First-principles data

OH-terminated α-cristobalite SiO₂(101) bearing 4.9 single Si–OH groups per square nanometer, Sb atom (in C2H7NOSb; bonded to O and N, and to O of the surface) of the adsorbed product of the step O-Sb(NMe2)2* + H2O → O-Sb(NMe2)(OH)* + HNMe2 (earlier: Sb(NMe2)3 binds at O-H and loses NMe2 as HNMe2), 0.61 nm⁻² coverage
functional: HSE06 ΔSCF on r²SCAN+rVV10 geometries
remark: not checked against measurements; the product may have lower forms; less sure, as electrons probably drifted into a level that the hole pulls down
core-level Sb 3d5/2 binding-energy shift (relative to Sb bonded to 3 N in gaseous Sb(NMe2)3): 1.89 eV